According to MS0, Sb substituting for Ge in La3Pt3Ge in P-1 (1 in 4) (remark: doubtful: it includes the strain energy of another functional's geometry) has a ΔE_sub of -0.02 eV.
According to PET-OMat-S (machine-learned potential), cadmium incorporated on the platinum sublattice in tetragonal PtS (site fraction 1/16) has a ΔE_sub of 0.11 eV.
According to PET-OMat-S (machine-learned potential), bismuth incorporated on the antimony sublattice (3-fold site) in YSb₄Te₇ in P-3m1, #164 (site fraction 1/12) (remark: doubtful: it includes the strain energy of another functional's geometry) has a ΔE_sub of -0.24 eV.
According to r²SCAN, Ge substituting for Ga (next to 3 As and 1 Sb) in InGa4As3Sb2 in R3m (1 in 12) has a ΔE_sub of 1.38 eV.
According to MACE-MPA-0 (machine-learned potential), tantalum incorporated on the hafnium sublattice in ordered Hf₀.₅Ti₀.₅Te₂ in P2/m, #10 (site fraction 1/4) (remark: doubtful: it includes the strain energy of another functional's geometry) has a ΔE_sub of 1.42 eV.
At the PBEsol level, copper incorporated on the iron sublattice (site 2 of 3) in Fe₃Co in C2/m, #12 (site fraction 1/24) shows a ΔE_sub of 0.70 eV.
At the HSE06 level, In substituting for Cd (site 2 of 2) in Cd2ZnSe3 in P3m1 (1 in 8) (remark: doubtful: it includes the strain energy of another functional's geometry) shows a ΔE_sub of 1.17 eV.
At the PET-OMAD-S (machine-learned potential) level, Mg substituting for Bi (4-fold site) in LaPdBi2 in C2/m (1 in 16) shows a ΔE_sub of 0.00 eV.
At the optB88-vdW level, carbon incorporated on the boron sublattice in YNi₃AuB in P-31m, #162 (site fraction 1/6) (remark: doubtful: it includes the strain energy of another functional's geometry) shows a ΔE_sub of 1.06 eV.
According to r2SCAN+D3(BJ), Pb substituting for As in As2O3 in C2 (1 in 12) has a ΔE_sub of 1.46 eV.
According to rVV10, manganese incorporated on the silicon sublattice in Nb₃Si₂ in P4/mbm, #127 (site fraction 1/12) (remark: doubtful: it includes the strain energy of another functional's geometry) has a ΔE_sub of 1.28 eV.
According to PET-MAD-S 1.6 (machine-learned potential), zirconium incorporated on the hafnium sublattice (12-fold site) in Hf₆VAs₂ in P31m, #157 (site fraction 1/18) has a ΔE_sub of -0.02 eV.
According to r²SCAN, antimony incorporated on the tin sublattice in PbSnS₂ in P-1, #2 (site fraction 1/8) (remark: doubtful: the cells may differ in a second way, such as a distortion that only some of them made, so their differences needn't come from the stated change) has a ΔE_sub of 0.77 eV.
According to MACE-MPA-0 (machine-learned potential), tin incorporated on the vanadium sublattice in AgNi₂VS₄ in P-42m, #111 (site fraction 1/4) has a ΔE_sub of 3.20 eV.
According to HSE06, bismuth incorporated on the tellurium sublattice in Cu₄TiTe₄ in I-42m, #121 (site fraction 1/16) (remark: doubtful: it includes the strain energy of another functional's geometry) has a ΔE_sub of 1.99 eV.
At the r²SCAN level, Au substituting for Pt (next to 8 Cr and 4 Pt) in Cr5Pt3 in Cmmm (1 in 12) (remark: doubtful: it includes the strain energy of another functional's geometry) shows a ΔE_sub of 0.82 eV.
According to HSE06, sulfur incorporated on the nitrogen sublattice (next to 3 Ta and 3 Ti) in Ti₃TaAl₂N₂ in P3m1, #156 (site fraction 1/8) has a ΔE_sub of 3.15 eV.
According to MACE-MPA-0 (machine-learned potential), zirconium incorporated on the titanium sublattice (next to 8 Al, 1 Ta and 3 Ti) in Ti₅TaAl₆ in Cmmm, #65 (site fraction 1/15) has a ΔE_sub of 0.14 eV.
According to MACE-MPA-0 (machine-learned potential), W substituting for Ti in TiS in P-6m2 (1 in 18) has a ΔE_sub of 2.45 eV.
According to PET-OMat-S (machine-learned potential), sulfur incorporated on the phosphorus sublattice in BaPt₂P in I4₁/amd, #141 (site fraction 1/8) has a ΔE_sub of -0.04 eV.
At the HSE06 level, arsenic incorporated on the ruthenium sublattice (site 2 of 2) in 9R-BaRuO₃ in R-3m, #166 (site fraction 1/6) shows a ΔE_sub of -1.45 eV.
At the r²SCAN level, lithium incorporated on the gold sublattice in Ti₄AuC₂As in P-6m2, #187 (site fraction 1/4) shows a ΔE_sub of 1.04 eV.
At the r²SCAN level, gold incorporated on the magnesium sublattice (site 3 of 3) in Ba₂Mg₄Sn₃Ge in C222, #21 (site fraction 1/12) shows a ΔE_sub of -0.04 eV.
According to r²SCAN, hafnium incorporated on the titanium sublattice (site 2 of 2) in Ti₃NbGe₈ in C222, #21 (site fraction 1/6) has a ΔE_sub of -0.02 eV.
At the HSE06+D3(BJ) level, iodine incorporated on the selenium sublattice (6-fold site) in Bi₃Se₄ in R-3m, #166 (site fraction 1/16) shows a ΔE_sub of 0.89 eV.
At the OFR2 level, antimony incorporated on the silicon sublattice in WTi₂C₂Si in P6₃/mmc, #194 (site fraction 1/8) (remark: doubtful: it includes the strain energy of another functional's geometry) shows a ΔE_sub of 0.57 eV.
At the TM level, niobium incorporated on the lead sublattice in PbO₂ in Pnma, #62 (site fraction 1/8) (remark: doubtful: it includes the strain energy of another functional's geometry) shows a ΔE_sub of -6.39 eV.
According to rVV10, vanadium incorporated on the molybdenum sublattice (next to 6 Se) in NbMo₃Se₄Te₄ in P3m1, #156 (site fraction 1/9) has a ΔE_sub of -0.12 eV.
According to PET-OMAD-S (machine-learned potential), zinc incorporated on the magnesium sublattice in Ba₃MgO in Pm-3m, #221 (site fraction 1/8) has a ΔE_sub of 0.06 eV.
According to OFR2, cesium incorporated on the rubidium sublattice in RbCdCO₃F in P-6c2, #188 (site fraction 1/6) (remark: doubtful: it includes the strain energy of another functional's geometry) has a ΔE_sub of 0.08 eV.
According to WC, aluminum incorporated on the magnesium sublattice in Mg₂C₃ in C2/m, #12 (site fraction 1/24) (remark: doubtful: it includes the strain energy of another functional's geometry) has a ΔE_sub of 1.41 eV.
According to SevenNet-l3i5 (machine-learned potential), nickel incorporated on the cobalt sublattice in LaCo₂ in Fd-3m, #227 (site fraction 1/16) has a ΔE_sub of -0.35 eV.